DFT results

According to ωB97M-V/SMD//B3LYP-D4, the aqueous cleavage of the Ge-O bond of Ge(GeH3)3-OH (a cluster model of germanium) by H3PO4 (3 further explicit waters, etchant at 1 mol/L, associative path) (remark: this method missed its lab check; rough, as its top isn't a saddle) has a gas-phase electronic contribution to the activation free energy at 25 °C of -30.1 kJ mol⁻¹, a solvation part of ΔG_act (continuum model, T = 25 °C) of 14.7 kJ mol⁻¹, a zero-point vibrational energy (ZPVE) contribution to the Gibbs energy of activation at 25 °C of 7.2 kJ mol⁻¹, a thermal enthalpy term in the activation free energy at 25 °C of 0.7 kJ mol⁻¹ and a -TΔS term in the Gibbs free energy barrier at 25 °C of 56.6 kJ mol⁻¹.
According to B2GP-PLYP-D3(BJ)//ωB97X-D3(BJ), dissociative ionization of gaseous ReH by electron impact to give Re + H⁺ + 2 e⁻ (remark: not checked against measurements) has a thermochemical onset at 0 K of 15.61 eV.
According to ωB97M-V/SMD//B3LYP-D4, the aqueous cleavage of the Si-O bond of Si(OH)3-OSi(OH)3 (a cluster model of SiO2) by acetic acid (3 further explicit waters, etchant at 1 mol/L, associative path) (remark: this method missed its lab check) has an electronic energy of the product complex relative to the isolated reactants of -30.3 kJ mol⁻¹.
At the ωB97M-V/SMD//B3LYP-D4 level, B–F cleavage of [B(OH)2F-F]⁻(aq) by OH⁻(aq) (3 further explicit waters, etchant at 1 mol/L, dissociative path) (remark: this method missed its lab check; continuum solvation is poor at so high a charge) shows an Eel(reactant complex) − Eel(separated reactants) of -33.4 kJ mol⁻¹, an electronic energy of the first transition state relative to the separated reactants (B-F breaks) of 1.1 kJ/mol, an electronic energy of the intermediate relative to the separated reactants (with the bond broken and nothing in its place) of -38.0 kJ/mol, an electronic energy of the second transition state relative to the separated reactants (B-O forms and H transfer) of 4.2 kJ/mol and an electronic energy of the product complex relative to the isolated reactants of -73.5 kJ mol⁻¹.
According to ωB97X-D3(BJ), gaseous PtCl(CO)⁻ (singlet, anion of: carbonylchloroplatinum) has an interatomic distance d(Pt-Cl) of 2.316 Å, an interatomic distance d(Pt-C) of 1.784 Å and a ∠C–Pt–Cl of 180 °.
At the HSE06 ΔSCF on r2SCAN+rVV10 geometries level, a C atom (bonded to O and 2 C) of intact adsorbed acetone on dried non-crystalline SiO2 with strained, surface-exposed Si and free OH at an areal density of 1.4 nm⁻² (coverage 0.69 per nm²) (remark: not checked against measurements; one small patch, and a learned potential made the glass; the surface is metastable, as it has a lower form; at best metastable, as a reacted form is lower; less sure, as electrons probably drifted into a level that the hole pulls down) shows a core-level C 1s binding-energy shift (relative to C bonded to O and 2 C in gaseous acetone) of 1.53 eV.
At the r2SCAN on r2SCAN+rVV10 geometries level, a surface Hf atom (bonded to 6 O, and to O of the adsorbate; 1.8 Å below the adsorbate-free surface's top heavy atom) beside intact adsorbed MeOH on monoclinic HfO2(-111) hydroxylated to 2.3 bridged and 2.3 terminal OH groups/nm² (coverage 0.76 per nm²) shows a ground-state q_Bader(Hf) of 2.67 e and a q_Bader(Hf) with the core hole (hole charge included) of 2.81 e.
At the HSE06 on r2SCAN geometries level, an ordered substitutional alloy with Y occupying 1/8 of the Ga sites in gallium arsenide (F-43m) (neutral Ga7YAs8 cell of symmetry F-43m, in tension along [111], other stresses relaxed) (remark: not checked against measurements; a rough estimate, from a coarse k-mesh; earlier instabilities weren't tested) shows an ideal strength in tension, estimated at the strain where the r2SCAN stress peaks of 8.43 GPa.